Simulation summary

Within r²SCAN, CuYbSb in Cmc2_1, no. 36 is found to have a D(E) averaged from about 0.4 eV below to about 0.4 eV above E_F of 0.057 states/eV per atom. Within r²SCAN, AlCo4Ti5 in P4/mmm, no. 123 (remark: doubtful: it relaxed to a cell whose proportions differ from the given one's by over 8%) is found to have a bulk modulus of 149 GPa. A 2D form of VInCGe in R3m, no. 160 (1 layer) was studied in rev-vdW-DF2, where its avg. NN distance r_NN equals 2.321 angstrom, its thickness d from the bottommost to the topmost atom equals 4.974 angstrom and its a equals 2.969 angstrom. GaZnTiHf in I-4m2, no. 119 was studied in HSE, where its D(E) averaged from about 0.2 eV below to about 0.2 eV above E_F equals 0.571 states/eV per atom and its average electron speed at the Fermi level equals 3.936 10⁵ m/s.